| Formula | Space group | Case | Functional | Remark | Result |
|---|---|---|---|---|---|
| monoclinic HfO$_{2}$ (P21/c) alloyed with Ti at 37.5% of the metal sites | - | stress-free, one quasi-random Hf20Ti12O64 cell | r2SCAN | not checked against measurements | shortest pseudocubic lattice parameter 5.006 angstrom; middle pseudocubic lattice parameter 5.066 angstrom; maximum pseudocubic lattice parameter 5.236 angstrom |
| gas-phase reaction Hf(CH3O)(MeCp)2(CH3) → Hf(CH3O)(MeCp)(CH3) + MeCp | - | - | a collision-limit estimate on PBE0-D3(BJ) with Lindemann falloff | not checked against measurements | log k upper limit (base 10, k in s⁻¹) at 300 °C and 100 Pa N$_{2}$ -12.2 |
| the reaction N2H4* → 2 NH2* on Ru(0001) precovered with 1.9 (EtCp) per nm² | - | 1.59 nm² cell | rev-vdW-DF2 | this method missed its lab check on clean surfaces' barriers; the clean surface's cell may differ in width | ΔE$_{TS}$ relative to the clean surface (gas-phase reference for both) 0.58 eV |
| loss of one Br atom from adsorbed MoO$_{2}$Br$_{2}$ to the Mo(110) surface, leaving MoO$_{2}$Br* and Br*, at a NH precoverage of 10.7 per nm² | - | 1.12 nm² cell | harmonic transition-state theory on r2SCAN+rVV10//rev-vdW-DF2 | the same calculation in rev-vdW-DF2 missed its lab check on clean surfaces' barriers; the barrier may be far too high, as the path may not begin at the reactant's lowest pose; the saddle has no imaginary mode on a rigid slab; the layer rearranges into a higher form than its reference, and a lower one may exist; may be too fast, as any rise to the separated fragments isn't counted | common logarithm of the reaction probability per surface collision from the gas phase at 300 °C, layer blocking not included 0.0 |
| zinc-blende Si$_{0.5}$Ge$_{0.5}$ | - | B incorporated on the Ge sublattice next to P incorporated on the Si sublattice, an ordered alloy, charge 0, atom: P with 1 B at 2.07 Å and 3 Ge at 2.43 to 2.44 Å, part of the defect | r2SCAN ΔSCF | such values missed their lab check, which had only other elements; one k-point can split like atoms by about 0.3 eV | P 2p BE shift referenced to the phosphorus-on-germanium defect with charge +1 -0.46 eV; initial-state P 2p binding-energy shift with respect to the P_Ge defect with charge +1 -0.31 eV; final-state contribution to the P 2p core-level shift relative to P on the Ge site in charge state +1 -0.15 eV |
| gas-phase dissociative electron attachment e⁻ + SiMe3(Me-amd) → SiMe3 + Me-amd⁻ | - | Me-amd: N,N'-dimethylacetamidinato | B2GP-PLYP-D3(BJ)//ωB97X-D3(BJ) | not checked against measurements | thermochemical onset at 0 K 2.41 eV |
| anatase TiO2 | I41/amd | Y on Ti's site | r2SCAN | this charge state isn't settled | Bader charge of the Y atom in charge state +3 2.26 e; Bader charge of the Y atom in charge state +2 2.25 e; Bader charge of the Y atom in charge state +1 2.25 e |
| a vacancy on an outer site of N in free-standing monolayer MoSi2N4 | - | - | rev-vdW-DF2 | not checked against measurements | ΔH$_{f}$(q = 0) vs N$_{2}$ gas 5.24 eV |